{"compound": "wurtzite ZnO", "system": "nitrogen at an interstitial site (N_i), charge 0, spin 1/2, about Cs symmetry, nucleus: Zn with 4 O at 1.93 to 1.97 Å, 2.69 Å from the atom with the most spin, mean of 2 alike", "method": "PBEsol on HSE06 geometries", "⁶⁷Zn quadrupolar coupling constant CQ [MHz]": 26.6, "net unpaired spin inside the atomic Voronoi polyhedron [electrons]": 0.019}
{"compound": "corundum (Al2O3)", "system": "pair made of a chlorine atom occupying an oxygen lattice site and a zinc atom occupying an aluminum lattice site (Cl_O–Zn_Al), charge +1, spin 1/2, about C1 symmetry, nucleus: Zn with 3 O at 1.84 to 1.90 Å and 1 Cl at 2.41 Å, part of the defect, 2.77 Å from the atom with the most spin", "method": "DD-PBE0 on HSE06 geometries", "⁶⁷Zn quadrupolar coupling constant CQ [MHz]": 54.0, "net unpaired spin inside the atomic Voronoi polyhedron [electrons]": 0.003}